Computed values

Q: What does SOGGA give for RhPtCu2(11-20) (R3m, no. 160) (6.6 Å film) (remark: doubtful: it includes the strain energy of another functional's geometry)?
A: The surface formation energy is 2.38 J/m².

Q: What does WC give for ordered Ga0.8Al0.2Sb(100) (I-4, no. 82) (19.4 Å film)?
A: The ionization energy is 4.65 eV.

Q: What does DFT (PBEsol) give for HfInSe2 (R3m, no. 160)?
A: The lowest Γ-point phonon frequency excluding acoustic modes (imaginary reported as negative) is 14.54 cm⁻¹.

Task: estimate the DFT-LDA result for a neutral Sb vacancy (VSb) (next to 3 Ga and 1 In) in In2Ga3PSb4 (Cm, no. 8) (30-atom cell, from the pure elements) (remark: doubtful: it includes the strain energy of another functional's geometry).
Answer: defect formation enthalpy ΔHf 2.52 eV

Q: What does N12-SX give for LaZnPO (P4/nmm, no. 129)?
A: The calculated minimum vertical band gap is 1.462 eV.
In the lab, it shows a band gap of 1.5 eV (approximate).

Q: What does r2SCAN meta-GGA give for a Pt-for-vanadium substitution (Pt_V) in A15 V3Pd (Pm-3n, no. 223) (1 in 24)?
A: The density of electronic states g(E) within roughly 0.4 eV on either side of the Fermi level is 1.184 states/eV per atom.

Task: estimate the PET-MAD-S 1.6 (machine-learned potential) result for Hf2IrSi2 (P4/mbm, no. 127).
Answer: isotropic shear modulus μ (Hill approximation) 96.58 GPa, E_Hill 240.9 GPa, C11 303.9 GPa, C12 101.5 GPa, C13 108.5 GPa and C33 207.1 GPa

Task: estimate the MACE-MPA-0 (machine-learned potential) result for TaCo6Al5 (Cmmm, no. 65).
Answer: atomic volume 12.1 Å³/atom